Calculated properties

diffusion of the pair of substitutional P and a vacancy on Al sites along the Σ5 (310)[001] symmetric tilt grain boundary in L12 Al3Sc
functional: r2SCAN meta-GGA
remark: not checked against measurements
segregation energy from the same defect in bulk Al3Sc (negative if bound): -2.10 eV